First-principles data

V5Co [Cmmm] by r²SCAN → DOS at E_F 0.94 per eV per atom
Cs3LiU2S6 [C2/m] by r2SCAN+rVV10 → DOS at E_F 0.17 per eV per atom
C20H14CdN16S2 [P-1] by r2SCAN+rVV10 → Pugh's ratio B/G 2.06, compressional wave velocity 4.02 km/s, sound velocity v_T (shear mode) 2.18 km/s, Debye-averaged speed of sound 2.43 km/s, Debye temperature θ_D 328 K, minimum lattice thermal conductivity κ_min 0.96 W m⁻¹ K⁻¹
Mn3SnO8 [R-3m] by r2SCAN+U → d_NN(Mn–O) 1.91 Å, d_NN(Sn–O) 2.08 Å
KCuPaTe3 [Cmcm] by r2SCAN+rVV10 → mean net atomic charge of K from Bader analysis 0.81 e, mean net atomic charge of Cu from Bader analysis 0.15 e, mean net atomic charge of Pa from Bader analysis 1.89 e, mean net atomic charge of Te from Bader analysis -0.95 e
Sr2Ni3CuSb4 [P-4m2] by r²SCAN → 4d-projected local density of states at the Fermi level per eV per strontium atom 0.27, 3d-projected local density of states at the Fermi level per eV per nickel atom 0.62, 3d-projected local density of states at the Fermi level per eV per copper atom 0.12, 5s-projected local density of states at the Fermi level per eV per antimony atom 0.045, 5p-projected local density of states at the Fermi level per eV per antimony atom 0.39
apatite-type barium chlorovanadate by HSE → computed band gap 5.63 eV
TlAgCuBr3 [P2_1/m] by r2SCAN+rVV10 → thallium electric field gradient (V_zz) -5.22 ×10²¹ V/m², EFG asymmetry parameter η at the Tl site 0.77, silver electric field gradient (V_zz) 1.30 ×10²¹ V/m², EFG asymmetry parameter η at the Ag site 0.23, copper electric field gradient (V_zz) -1.24 ×10²¹ V/m², EFG asymmetry parameter η at the Cu site 0.01
RbYHg2F8 [C2/m] by r²SCAN → atomic volume 16.1 Å^3/atom
Ce2Rh3Bi5 [Cmc21] by r²SCAN → mean Ce Bader volume 22.1 Å³, mean Rh Bader volume 21.8 Å³, mean Bi Bader volume 26.9 Å³
Y2O(CN2)2 [C2/c] by r2SCAN shifted to the HSE06 gap → long-wavelength limit of the optical refractive index n_∞ 2.08, high-frequency dielectric constant ε_∞ 4.33, refractive index n (λ = 589 nm) 2.13, long-wavelength birefringence 0.392, birefringence (λ = 589 nm) 0.428, V-number 32
Sr2Mg5Ga3 [P-4m2] by r²SCAN → absorption cross section per unit volume of a small sphere in water from 400 to 700 nm 14 μm²/μm³, absorption cross section per unit volume of a small sphere in water from 700 to 1350 nm 6.2 μm²/μm³